DFT results

Q: What does DFT-r2SCAN give for the (11-20) surface of In5Te2SeS2 [R-3m] (8.3 Å film)?
A: The specific surface energy is 0.2 J m-2.

Task: estimate the DFT-HSE06 result for the (10-10) surface of hexagonal CuMg<sub>3</sub>Y<sub>3</sub>Zn<sub>2</sub> [#189] (12.8 Å thick layer) (remark: doubtful: it includes the strain energy of another functional's geometry).
Answer: specific surface energy 1.3 J m-2

Q: What does DFT-r2SCAN give for tetragonal O<sub>5</sub>PTa [#129]?
A: The a-axis length is 6.451 angstrom, the unit cell dimension c is 3.996 angstrom, the crystal density is 5.830 g/cm^3, the average nearest-neighbor distance is 1.609 angstrom and the average distance from Ta to its 6 nearest neighbors is 1.989 angstrom.

Q: What does rVV10 give for a neutral vacant Cl site (site 4 of 6) in triclinic BrCl<sub>3</sub>Sb [#1] (supercell size: 30 atoms, reference: pure elements)?
A: The defect formation enthalpy ΔH<sub>f</sub> is 1.1 eV.

Q: What does optB88-vdW give for a neutral H interstitial in SrAgO2 [P4/mmm] (32-atom cell)?
A: The D(E) averaged from about 0.4 eV below to about 0.4 eV above E<sub>F</sub> is 0.127 states/eV per atom.

Task: estimate the MACE-MPA-0 (machine-learned potential) result for tetragonal Ru<sub>3</sub>W [#139].
Answer: Hill shear modulus 164.4 GPa, E<sub>VRH</sub> 420.0 GPa, elastic stiffness coefficient c<sub>11</sub> 479.6 GPa, elastic stiffness coefficient c<sub>12</sub> 233.4 GPa, elastic stiffness coefficient c<sub>13</sub> 231.2 GPa and elastic stiffness coefficient c<sub>33</sub> 478.7 GPa

Task: estimate the SevenNet-0 (machine-learned potential) result for the (110) surface of tetragonal Ni<sub>3</sub>B (trinickel boride) [#82] (11.8 Å thick layer).
Answer: specific surface energy 1.6 J m-2

Task: estimate the SevenNet-0 (machine-learned potential) result for the (110) surface of HfMnAu4 [P4/mmm] (9.8 Å film).
Answer: specific surface energy 0.8 J m-2

Q: What does r2SCAN+SOC give for a neutral Al-on-Y antisite in tetragonal AlCu<sub>3</sub>Y<sub>2</sub>Zn<sub>4</sub> [#115] (supercell size: 40 atoms, reference: pure elements) (remark: doubtful: it includes the strain energy of another functional's geometry)?
A: The defect formation enthalpy ΔH<sub>f</sub> is 2.5 eV.

Q: What does DFT-PBEsol give for the (100) surface of orthorhombic AsGa<sub>2</sub>InSb<sub>2</sub> [#44] (8.6 Å thick layer)?
A: The calculated electronic band gap is 0.8 eV.

Task: estimate the MACE-MPA-0+D3(BJ) (machine-learned potential) result for a neutral P-on-Ga antisite (site 4 of 4) in monoclinic AsGa<sub>6</sub>In<sub>2</sub>P<sub>7</sub> [#8] (supercell size: 32 atoms, reference: pure elements).
Answer: defect formation enthalpy ΔH<sub>f</sub> 2.2 eV

Q: What does DFT-PBEsol give for the (001) surface of monoclinic AsRuSb [#14] (11.4 Å thick layer)?
A: The specific surface energy is 2.0 J m-2.

Task: estimate the r2SCAN+rVV10 result for substitutional Pb on the Zn site (site 1 of 2) in 4H-zinc sulphide (1/16 substitution).
Answer: calculated widest DOS gap near the Fermi level E<sub>F</sub> 1.525 eV and calculated energy gap between occupied and unoccupied states 1.525 eV
Experiment gives undoped ZnS (4H, P63mc) a band gap of 3.85 eV.

Q: What does DFT (LDA) give for the (11-20) surface of 4H hexagonal elemental silver (5.7 Å thick layer)?
A: The vacuum work function is 4.6 eV.
Measurements on Ag (phase not stated) find a work function of 4.46 eV (average over surfaces).

Task: estimate the PBEsol+DMFT result for orthorhombic Co<sub>5</sub>Ru<sub>3</sub> [#35].
Answer: largest paramagnetic-state d-shell local moment at long times 0.579 Bohr magnetons and instantaneous d-shell moment (maximum over sites) 1.601 Bohr magnetons

Task: estimate the DFT-PBEsol result for a neutral K vacancy in K2MgCl2I2 [I4/mmm] (35-atom cell) (remark: doubtful: the moment doesn't fit the electron count, so bands are partly filled on this k-mesh).
Answer: calculated widest DOS gap near the Fermi level E<sub>F</sub> 3.619 eV and calculated energy gap between occupied and unoccupied states 0.000 eV

Task: estimate the DFT-r2SCAN result for the (11-20) surface of Cr2TaNbC4 [R-3m] (6.1 Å film).
Answer: average nearest-neighbor distance 2.027 angstrom, slab thickness between the outermost nuclei 4.557 angstrom and minimum atomic pair distance r<sub>min</sub> 2.005 angstrom

Q: What does DFT-r2SCAN give for monoclinic PtSe<sub>3</sub>TeTi [#8] (remark: doubtful: the average over energy may be far from the value at the Fermi level itself, and can even change the other way)?
A: The D(E) averaged from about 0.4 eV below to about 0.4 eV above E<sub>F</sub> is 0.235 states/eV per atom.

Task: estimate the GW (G₀W₀@r2SCAN) result for monoclinic Ge<sub>3</sub>S<sub>2</sub>Se<sub>2</sub>Sn [#8].
Answer: calculated widest DOS gap near the Fermi level E<sub>F</sub> 1.322 eV and calculated energy gap between occupied and unoccupied states 1.322 eV

Task: estimate the DFT-PBEsol result for tetragonal B<sub>2</sub>Co<sub>2</sub>Gd [#139].
Answer: E<sub>form</sub> -0.6 eV atom⁻¹

Task: estimate the optB88-vdW result for a neutral V_{C} center in Nb2MoCN2 [P3m1] (supercell size: 24 atoms).
Answer: D(E) averaged from about 0.4 eV below to about 0.4 eV above E<sub>F</sub> 0.398 states/eV per atom

Task: estimate the vdW-DF3-opt2 result for a (11-20)-cut slab of Ba<sub>6</sub>Pd<sub>2</sub>Zn (~8 Å thick, indexed on the ordered crystal's axes, outermost Ba replaced by Ca).
Answer: vacuum work function 2.7 eV

Q: What does HISS give for a neutral vacant Pt site (site 3 of 3) in trigonal Pt<sub>5</sub>S<sub>4</sub>Se<sub>6</sub> [#164] (periodic cell with 60 atoms)?
A: The calculated widest DOS gap near the Fermi level E<sub>F</sub> is 0.305 eV and the calculated energy gap between occupied and unoccupied states is 0.305 eV.

Q: What does r2SCAN+rVV10 give for substitutional Pd on the Rh site (next to 2 Cu, 6 Mg and 6 Rh) in monoclinic CuMg<sub>5</sub>Rh<sub>6</sub> [#12] (1/12 substitution)?
A: The D(E) averaged from about 0.4 eV below to about 0.4 eV above E<sub>F</sub> is 0.727 states/eV per atom.